titanium (Ti) (space group P63/mmc), interstitial Mn (Mn_i) diffusion by RPBE on r2SCAN geometries (remark: not checked against measurements; activation energies built on it missed their lab check) => migration energy along [001] 0.14 eV, migration barrier in all three dimensions 0.40 eV
Si(111) whose top-layer Si atoms each carry one F, etch step (*Si)3SiF + HF(g) → (*Si)2SiF2 + *SiH (HF breaking the Si-Si back bond), 1.15 nm² surface cell by RPBE//r2SCAN+rVV10 (remark: r2SCAN+rVV10 missed its lab check on barriers) => reaction barrier with respect to the adsorbed reactant 1.76 eV, transition-state energy vs. reactants at infinite separation 1.93 eV, barrier height for the reverse reaction 1.83 eV, max_(i<j) (Ej − Ei) along the reaction path 1.93 eV
amorphous Al2O3 with 7.2×10¹⁴ OH/cm², reaction Mo(CO)6 → Mo(CO)5* + CO at a full inhibitor layer of butyl(dimethylamino)dimethylsilane (bound by SiMe2(nBu)(NMe2) + H* → SiC6H15* + C2H7N; 2.7 per nm²), less one molecule per cell,, A = 1.11 nm², P = 10 Pa by transition-state theory on HSE06-D3(BJ)//r2SCAN+rVV10 (remark: not checked against measurements; one patch of a glass that a learned potential made; the reference layer relaxed to a lower form; the slab has a lower form; with estimated vibrations) => activation energy of the reaction from the adsorbed state, from the local Arrhenius slope at 250 °C 1.80 eV, log10 of the first-order rate constant for reaction of the adsorbed species, in s⁻¹, at 250 °C -5.0, log10 of the backward rate constant (s⁻¹) at 250 °C 3.0, decadic logarithm of the reaction probability per incident molecule at 250 °C -17.3
the gas-phase dissociative electron attachment e⁻ + RhCp2 → RhCp⁻ + Cp by PBE0-D3(BJ)//ωB97X-D3(BJ) (remark: not checked against measurements) => Eth (thermochemical, 0 K) 3.09 eV
amorphous InGaZnO4, O atom (bonded to 1 In and 3 Zn; 3.23 Å from the defect) at an O vacancy holding one H (charge -1; as H on metal; the missing O was bonded to 1 In and 2 Ga; nearest metals Ga at 1.5 Å, Zn at 1.6 Å, Zn at 2.3 Å, Ga at 2.5 Å and Ga at 3.0 Å) by LAK on r2SCAN geometries (remark: such values missed their lab check; a learned potential made the glass; metals trap two of the electrons, and in HSE06 such forms are almost never as stable as charge +1) => ¹⁷O quadrupolar coupling constant C_Q -1.77 MHz
OH⁻-mediated Ga–N bond scission in the GaN model cluster Ga(OH)2(H2O)-NHGa(OH)2(H2O) in water, hydrolysis reaction, 3 additional explicit waters, etchant concentration 1 mol/L by ωB97M-V/C-PCM//B3LYP-D4 (remark: this method missed its lab check; the metal has fewer neighbors than in many solids, so may react far more easily than its film; the metal may hold too few waters; ωB97M-V's barriers on metals are below measured ones; forms with a further bridge, which can be much lower, were left out) => ΔG‡(25 °C, largest rise from reactants or any earlier minimum) 59.6 kJ mol⁻¹, log10(k_Eyring/s⁻¹) per bond at 25 °C with 1 mol/L etchant 2.4
the reaction AlCl2* + NiCl2* → AlCl3* + NiCl* on Al/Ni-terminated NiAl(110) by harmonic transition-state theory on optB88-vdW//rev-vdW-DF2 (remark: the same calculation in rev-vdW-DF2 missed its lab check on barriers; the saddle is only one stage's, and another may be higher; DFT didn't follow the whole path) => log10 of the forward rate constant in s⁻¹ at 200 °C, per site at unit coverages 9.5, log10 of the forward rate constant in s⁻¹ at 300 °C, per site at unit coverages 9.9, log10 of the forward rate constant in s⁻¹ at 400 °C, per site at unit coverages 10.2, log10 of the reverse reaction rate per site in s⁻¹ at unit coverages and 300 °C 8.8
near-interfacial V_O in an amorphous Al2O3/In3GaZn2O8 bilayer, both layers amorphous, a-Al2O3 side of interface 1, d = 0.4 Å by HISS (remark: one site in one model; one charge is only metastable; a lower structure may be missing; the same calculation in HSE06 missed its lab check) => +2/+1 trap level above the valence band edge of amorphous In3GaZn2O8 5.59 eV, +2/0 trap level above the valence band edge of amorphous In3GaZn2O8 4.51 eV
zinc-blende aluminum monophosphide, As_P center, zero net charge by DFT-HSE06 => shortest As–Al distance around As (×4) 2.43 Å, force constant k of the As–Al stretch (4 nearest Al atoms) 6.6 eV/Å²
[Cu(C3H2O4)(OH)(H2O)2]- (solvent: water), square pyramidal, doublet, ligand bound by 2 carboxyl O; ligand, in any protonation state: malonate by ωB97M-V/SMD//B3LYP-D4 with no outer waters => intrinsic atomic orbital (IAO) charge of the Cu atom 1.40 e, intrinsic atomic orbital charge on the malonate ligand -1.72 e, average intrinsic atomic orbital (IAO) charge per coordinated water molecule 0.05 e, intrinsic atomic orbital (IAO) charge of the hydroxo ligand -0.79 e, charge of the most positive hydrogen atom in the intrinsic atomic orbital basis 0.432 e, Nα − Nβ on Cu 0.73
Mg-Zr codoped zincblende GaN with 16.7% and 16.7% of the cations replaced, respectively, fully relaxed Ga32Mg8Zr8N48 supercell, one special quasi-random structure by DFT-PBEsol (remark: not checked against measurements) => a-axis length 4.611 Å
(101) face of alpha-cristobalite SiO2 with 2.4 O-bound trimethylsilyl groups and 2.4 OH groups per square nanometre, C atom (bonded to 3 H and Ga; one of 3 alike) of intact adsorbed GaMe3, coverage 0.61 × 10¹⁴ cm⁻² by PBEsol ΔSCF on r2SCAN+rVV10 geometries (remark: not checked against measurements; one of several forms of this termination) => ΔEB(C 1s) relative to gas-phase TMGa (C bound to 3 H and Ga) -1.54 eV